r2SCAN+rVV10 predicts that CuTaS3 (space group Pnma) has a ρ of 5.82 g/cm3 and an E_coh of 5.26 eV per atom. r²SCAN gives Ba₂RhNbO₆ (space group P-6m2) a ρ of 6.57 g/cm3 and an E_coh of 5.94 eV per atom. GGA-PBE gives TiW₄ (space group I4/mmm) a ρ of 16.19 g/cm3, an E_coh of 7.83 eV per atom and a total density of states (TDOS) at EF of 0.50 per eV per atom. r2SCAN+rVV10 gives RbGd₃O₄F₂ (space group P2₁/m) a ρ of 6.89 g/cm3, an E_hull (compound itself excluded from the hull) of 77 meV per atom and an E_coh of 6.33 eV per atom.